W2C [P-31m], Ag at the W position (AgW), rich limits set by the pure elements or spontaneous vacancies, ignoring other compounds; RPBE on r2SCAN geometries (remark: not checked against measurements); solution energy of Ag under W-rich conditions, relative to bulk Ag: 2.44 eV; solution energy of Ag under C-rich conditions, relative to bulk Ag: 2.39 eV